{"compound": "ilmenite magnesium metatitanate", "system": "valence-band holes", "method": "PBEsol on HSE06 bands+SOC", "remark": "At their thermal speed the carriers would travel less than 0.5 nm between collisions, so transport in bands, which the calculation assumes, doesn't hold", "total density-of-states effective mass at 300 K [m_e]": 12, "effective density of states (300 K) [×10¹⁹ per cm³]": 110, "calculated Seebeck coefficient S at 300 K and 1 × 10¹⁸ cm⁻³ [uV/K]": 750, "PF_max (model, 300 K) [μW/(cm K²)]": 11, "electronic contribution to the dielectric constant": 4.10, "total dielectric constant (electronic + ionic)": 18.6}
{"compound": "magnesium germanium arsenide (MgGeAs2)", "space_group": "I-42d", "system": "electron carriers", "method": "PBEsol on HSE06 bands", "total density-of-states effective mass at 300 K [m_e]": 0.11, "effective density of states (300 K) [×10¹⁹ per cm³]": 0.088, "calculated Seebeck coefficient S at 300 K and 1 × 10¹⁸ cm⁻³ [uV/K]": -180, "PF_max (model, 300 K) [μW/(cm K²)]": 17, "electronic contribution to the dielectric constant": 9.80, "total dielectric constant (electronic + ionic)": 12.0}
{"compound": "MgS", "space_group": "F-43m", "system": "holes", "method": "PBEsol on HSE06 bands+SOC", "total density-of-states effective mass at 300 K [m_e]": 3.5, "effective density of states (300 K) [×10¹⁹ per cm³]": 17, "calculated Seebeck coefficient S at 300 K and 1 × 10¹⁸ cm⁻³ [uV/K]": 630, "PF_max (model, 300 K) [μW/(cm K²)]": 8.6, "electronic contribution to the dielectric constant": 3.70, "total dielectric constant (electronic + ionic)": 6.3}
{"compound": "spinel magnesium cobaltite", "system": "electron carriers", "method": "PBEsol on HSE06 bands", "total density-of-states effective mass at 300 K [m_e]": 3.0, "effective density of states (300 K) [×10¹⁹ per cm³]": 13, "calculated Seebeck coefficient S at 300 K and 1 × 10¹⁸ cm⁻³ [uV/K]": -580, "PF_max (model, 300 K) [μW/(cm K²)]": 47, "electronic contribution to the dielectric constant": 5.30, "total dielectric constant (electronic + ionic)": 8.4}
{"compound": "MgCd7Te8", "space_group": "F-43m", "system": "holes", "method": "PBEsol on HSE06 bands+SOC", "total density-of-states effective mass at 300 K [m_e]": 0.85, "effective density of states (300 K) [×10¹⁹ per cm³]": 2.0, "calculated Seebeck coefficient S at 300 K and 1 × 10¹⁸ cm⁻³ [uV/K]": 450, "PF_max (model, 300 K) [μW/(cm K²)]": 13, "electronic contribution to the dielectric constant": 6.90, "total dielectric constant (electronic + ionic)": 9.8}
{"compound": "diamond (carbon)", "system": "electron carriers", "method": "PBEsol on HSE06 bands", "remark": "The power factor isn't converged with the carriers' mesh of wavevectors", "total density-of-states effective mass at 300 K [m_e]": 1.6, "effective density of states (300 K) [×10¹⁹ per cm³]": 5.1, "calculated Seebeck coefficient S at 300 K and 1 × 10¹⁸ cm⁻³ [uV/K]": -490, "PF_max (model, 300 K) [μW/(cm K²)]": 500, "electronic contribution to the dielectric constant": 5.30, "total dielectric constant (electronic + ionic)": 5.3}
{"compound": "thortveitite-type scandium disilicate", "system": "valence-band holes", "method": "PBEsol on HSE06 bands", "remark": "At their thermal speed the carriers would travel less than 0.5 nm between collisions, so transport in bands, which the calculation assumes, doesn't hold", "total density-of-states effective mass at 300 K [m_e]": 5.6, "effective density of states (300 K) [×10¹⁹ per cm³]": 33, "calculated Seebeck coefficient S at 300 K and 1 × 10¹⁸ cm⁻³ [uV/K]": 650, "PF_max (model, 300 K) [μW/(cm K²)]": 3.3, "electronic contribution to the dielectric constant": 3.10, "total dielectric constant (electronic + ionic)": 10.2}
{"compound": "wurtzite indium(III) phosphide", "space_group": "P63mc", "system": "valence-band holes", "method": "PBEsol on HSE06 bands+SOC", "total density-of-states effective mass at 300 K [m_e]": 0.66, "effective density of states (300 K) [×10¹⁹ per cm³]": 1.3, "calculated Seebeck coefficient S at 300 K and 1 × 10¹⁸ cm⁻³ [uV/K]": 420, "PF_max (model, 300 K) [μW/(cm K²)]": 16, "electronic contribution to the dielectric constant": 9.30, "total dielectric constant (electronic + ionic)": 12.0}
{"compound": "ordered ZnSe0.75S0.25", "space_group": "P-43m", "system": "electron carriers", "method": "PBEsol on HSE06 bands", "total density-of-states effective mass at 300 K [m_e]": 0.15, "effective density of states (300 K) [×10¹⁹ per cm³]": 0.15, "calculated Seebeck coefficient S at 300 K and 1 × 10¹⁸ cm⁻³ [uV/K]": -220, "PF_max (model, 300 K) [μW/(cm K²)]": 4.9, "electronic contribution to the dielectric constant": 5.80, "total dielectric constant (electronic + ionic)": 9.0}